Calculated properties

* Tl2HgBr4 [C2/m]: HSE06 formation energy -0.8 eV atom⁻¹
* La2Cu2O5 [Pbam]: GGA-PBEsol formation energy -2.2 eV atom⁻¹
* Ti4Rh2Pt2CuAg3Al4 [I-42m]: HSE06 formation energy -0.6 eV atom⁻¹
* AgSbS2 [Pnma]: r²SCAN+SOC (remark: doubtful: it includes the strain energy of another functional's geometry) formation energy -0.3 eV atom⁻¹ [experimental value: AgSbS2 (phase not stated): formation enthalpy -103 kJ/mol (298 K, EMF)]